With WC, we obtain for Ge substituting for C (next to 4 W) in W2TiSiC4 (P3m1) (1 in 16) (remark: doubtful: the average over energy may be far from the value at the Fermi level itself, and can even change the other way) a density of states within about 0.4 eV of the Fermi level of 0.468 states/eV per atom.
With PBEsol, we obtain for the neutral point defect Vac_Sn (site 2 of 6) in ordered Sn₀.₆Ge₀.₃Si₀.₁ (Cm) (cell size N_atoms = 30) a density of states within about 0.4 eV of the Fermi level of 0.286 states/eV per atom.
With PET-OMat-S (machine-learned potential), we obtain for the point defect Bi_Te (site 3 of 5) in ordered Pb₂SnS₀.₅Te₂.₅ (P3m1) (1 of 20 replaced) a substitution energy of 1.32 eV.
With PBEsol, we obtain for the neutral point defect Snᵢ in Sn₃Pt₄MgCa₂ (P4̄m2) (cell size N_atoms = 30) a density of states within about 0.4 eV of the Fermi level of 0.440 states/eV per atom.